With DFT-HSE06, we obtain for Cu6SnWSe4S4 in Imm2, no. 44 an E_mix (ref. Cu6SnWSe8 and Cu6SnWS8, both F-43m) of 2.333 meV per atom.